Crystal	Method	Remark	0 K thermochemical threshold energy [eV]
dissociative ionization of gaseous BCl(OH)2 by electron impact to give BCl(OH) + OH⁺ + 2 e⁻	CCSD(T)//ωB97X-D3(BJ)	not checked against measurements	19.21